PBEsol gives MoNi5 (F-43m) a density of states within about 0.4 eV of the Fermi level of 0.993 states/eV per atom. LDA predicts that a sheet of Mo3 N1 S5 Se6 Ta3 (pair in the far arrangement) has a density of states within about 0.4 eV of the Fermi level of 0.516 states/eV per atom. BEEF-vdW gives a La substitutional on Ti in L12 TiPt3 (1 out of 8) a density of states within about 0.4 eV of the Fermi level of 0.565 states/eV per atom. r2SCAN predicts that a neutral Zn antisite on the Hf site (18-fold site) in Cu2 Hf3 Zn9 (C2/m, monoclinic) (28-atom supercell) has a density of states within about 0.4 eV of the Fermi level of 0.401 states/eV per atom. PBEsol predicts that In substituting for Zn in BaMgZn2Al2 (P-3m1) (1 in 8) has a density of states within about 0.4 eV of the Fermi level of 0.466 states/eV per atom. r2SCAN gives a P substitutional on C (next to 3 Hf and 3 Nb) in C4 Hf1 Nb2 Ta1 (R3m, rhombohedral) (1 out of 16) a density of states within about 0.4 eV of the Fermi level of 0.269 states/eV per atom. HSE06 gives Mn2Fe3Al3 (Immm) a density of states within about 0.4 eV of the Fermi level of 0.354 states/eV per atom. PBEsol gives a neutral Al antisite on the Ga site in Al3 Ga1 Hf2 (R-3m, rhombohedral) (24-atom supercell) a density of states within about 0.4 eV of the Fermi level of 0.368 states/eV per atom. r2SCAN+SOC predicts that C7 Ta4 Zr3 (C2/m, monoclinic) has a density of states within about 0.4 eV of the Fermi level of 0.255 states/eV per atom. PBEsol gives a Ru substitutional on vanadium in rutile VO2 (dopant: Ru, 12.5%) a density of states within about 0.4 eV of the Fermi level of 0.516 states/eV per atom, a spin polarisation near the Fermi level of 54.06 %, a net spin moment of the cell of 4.471 μB and a largest spin moment on one atom of 0.697 μB. r2SCAN+SOC predicts that neutral interstitial C in O5 Sr2 Ti2 (P4/mmm, tetragonal) (36-atom supercell) has a density of states within about 0.4 eV of the Fermi level of 0.259 states/eV per atom. r2SCAN+D3(BJ)-ATM gives a Ta substitutional on Nb (next to 4 Nb and 12 V) in Mo1 Nb3 V8 (P3m1, trigonal) (1 out of 9) a density of states within about 0.4 eV of the Fermi level of 0.811 states/eV per atom. HSE06 predicts that a neutral W-site vacancy (16-fold site) in Ni9 W4 (R-3m, rhombohedral) (52-atom supercell) has a density of states within about 0.4 eV of the Fermi level of 0.724 states/eV per atom. r2SCAN gives In3 La3 Ni1 Pt2 (P-62m, hexagonal) a density of states within about 0.4 eV of the Fermi level of 0.662 states/eV per atom. PBEsol predicts that Ag substituting for In in CaIn2 (P63/mmc) (4.17% Ag) has a density of states within about 0.4 eV of the Fermi level of 0.237 states/eV per atom. HSE06 predicts that P substituting for Ge (site 5 of 6) in Ge6C (C2/m) (1 in 24) has a density of states within about 0.4 eV of the Fermi level of 0.084 states/eV per atom.